DFT results

According to r²SCAN on HSE06 geometries, the S–Ti complex (SN–TiAl) in AlN (aluminum nitride) (charge 0, spin 1, about C3v symmetry, nucleus: Al with 3 N at 1.85 to 1.87 Å and 1 S at 2.20 Å, 3.76 Å from the atom with the most spin, mean of 3 alike) has a quadrupole coupling constant C_Q(²⁷Al) of 9.09 MHz and an atomic spin population (Voronoi partitioning) of 0.017 electrons. At the HSE06 level, interstitial Ta in alpha-Al2O3 [R-3c] (charge +1, spin 1, about S6 symmetry, nucleus: Al with 6 O at 1.82 to 2.01 Å, 2.87 Å from the atom with the most spin, mean of 6 alike) (remark: the sign means little, as η is near 1) shows a quadrupole coupling constant C_Q(²⁷Al) of 3.27 MHz and a quadrupole asymmetry parameter of 0.96.